Calculated properties

rhombohedral calcium cadmium oxide Ca3CdO4 (No. 166) / r²SCAN / formation enthalpy -2.74 eV/atom
CrMnSi4 (P6222) / r²SCAN / formation enthalpy -0.16 eV/atom